Computed values

Q: What does r2SCAN give for Si diffusion along the Σ5 (210)[001] symmetric tilt grain boundary in fcc Ir (remark: this method missed its lab check)?
A: The segregation energy from its most stable site in bulk Ir (negative if bound) is -1.28 eV.